The band of the O-H stretch of hydrogen-bonded OH bonded to In and Zn (one mode per cell) on amorphous InGaZnO$_4$ surface model (OH coverage = 6.9 nm⁻²) (1.2 nm² supercell) was studied in r2SCAN+rVV10 (remark: such values missed their lab check in r2SCAN+rVV10; one small patch, and a learned potential made the glass), where its harmonic wavenumber equals 3684 cm-1 and its harmonic wavenumber with D in place of H equals 2683 cm-1.

Within rev-vdW-DF2//r2SCAN+rVV10, AlMe3 adsorbed on hydroxylated rutile SnO2(110), with 4.7 terminal OH and 4.7 bridging OH per nm² (adsorbed without dissociation, 0.78/nm²) (remark: not checked against measurements; depends on the slab's thickness; counts from the monomer, though the vapour can be largely dimers; at best metastable, as a reacted form is lower in r2SCAN+rVV10) is found to have an adsorption energy (negative if bound) of -1.05 eV.

H at the coincidence-site-lattice interface Rh(111)/bcc Ta(110) (1 solute per 0.75 nm², 6:5 surface unit cell match, twist angle 19.5°, Ta strain -0.4% and -2.4%) was studied in DFT-r2SCAN (remark: this method missed its lab check; an idealized interface, with no sites tried inside the Ta; the host has moments that may be an artifact; the conductor would break within itself first), where its Rice-Wang change in the work of separation per solute atom (negative if embrittling) (solute on the Rh fracture surface) equals -0.71 eV and its change in the work of separation per area (solute on the Rh fracture surface) equals -0.15 J/m².

Ir(CH2CHCH) adsorbed on Ir(211) was studied in r2SCAN+rVV10//rev-vdW-DF2 (remark: the same calculation in rev-vdW-DF2 missed its lab check), where its formation energy (against Ir(s), CH4(g) and H2(g)) equals 2.10 eV.